According to HSE06, arsenic-site silicon next to gallium-site zinc in zinc-blende gallium(III) arsenide in F-43m (charge -1, spin 1/2, about C3v symmetry, nucleus: As with 4 Ga at 2.45 to 2.48 Å, 3.95 Å from the atom with the most spin, mean of 3 alike) (remark: the isotropic part lacks core polarization; in a test radical the isotropic part was over 25% off the all-electron value) has an isotropic hyperfine coupling to arsenic-75 of 36.8 MHz and an axial component T of the As-75 hyperfine tensor (A∥ = a_iso + 2T) of 15.8 MHz.